Simulation summary

Crystal  Space group  Case  Theory  Result
cubic Ca3AsN  -  -  diffusion Monte Carlo on cohesion (with LDA's fixed nodes)  DMC atomization energy per atom 3.89 eV/atom
CrSiTeO7  P21/c  -  r2SCAN+rVV10  calculated minimum direct band gap 0.36 eV
lithium metasilicate  Cmc21  -  r2SCAN  calculated band gap Eg 6.07 eV
Cu2ZnO4  Fd-3m  start: HSE06  DFT (HSE06)  Eg (HSE06 starting point for G₀W₀) 1.57 eV
CaY5Ni2N6  P4mm  -  PBEsol  volume 14.1 Å³ per atom
MgV2Se4  C2/m  -  r2SCAN+rVV10  total magnetic moment per atom 0.57 μB per atom
Tl2MoO6  Pbcn  -  r2SCAN  calculated band gap Eg 0.87 eV
Y4Sb3As  Pm-3m  start: HSE06  G0W0 from HSE06 with spin-orbit coupling  energy margin of the class assignment at the G0W0 level 0.87 eV; signed inversion gap at the G0W0 level (negative when bands are inverted) -0.96 eV; lasting inversion energy E_inv at the G_0W_0 level -0.87 eV
NbNi2As3  P-6m2  -  r2SCAN+rVV10  total magnetic moment per atom 0.00 μB per atom
CeNb2Sb4  C2/m  -  r2SCAN+rVV10  site magnetic moment (max.) 0.96 Bohr magnetons; Js 0.00 T; abs((N_↑ − N_↓)/(N_↑ + N_↓)) at EF 0.00 %; min(E_non-FM) − EFM -5 meV per magnetic atom
YSc2Ge  Pnma  -  r2SCAN  enthalpy of formation -0.61 eV/atom
BiAl3O6  P21/c  -  r2SCAN+rVV10  mass per unit volume 6.22 g/cm3; cohesive energy (E_coh) 5.93 eV/atom